With r2SCAN+U, we obtain for triclinic La16MgNi7Ir8O48 in P-1, #2 (remark: the magnetic order is undecided) a maximum local magnetic moment of 1.68 μ_B, a saturation magnetization of 0.05 T and a magnetic energy difference ΔE = E_other − EFM (lowest-energy other order) of -4 meV per magnetic atom.
With r²SCAN, we obtain for orthorhombic WNiSi in Pnma, #62 a crystal density of 11.95 g/cm3, an energy above the convex hull of competing phases of 67 meV per atom, a cohesive energy per atom of 6.12 eV per atom and a N(EF) of 0.31 per eV per atom.